Formula	Space group	Case	Method	Remark	E_a,eff(V_Si, ∥b, 300 °C), formation + migration [eV]	E_a,eff(V_Ti, ∥b, 300 °C), formation + migration [eV]	Apparent b-axis diffusion activation energy at 300 °C, Ti antisite–vacancy complex mechanism, formation plus migration [eV]	Q_eff for b-axis diffusion via divacancies at 300 °C, E_f + E_m [eV]	sum of effective formation and migration energies for Si interstitial diffusion along b at 300 °C [eV]
orthorhombic TiSi	Pnma	0.2 at.% excess Ti	PBEsol + dilute-defect thermodynamics	the same calculation in r2SCAN missed its lab check on diffusion in compounds	1.42	7.11	1.31	5.23	7.42